[r2SCAN+U] Ta₄Ti₆Hg₄O₂₅ in P1̄, species: Hg, start: crystal (remark: the crystal is unstable): energy to give off solid Hg = -1.59 eV per Hg atom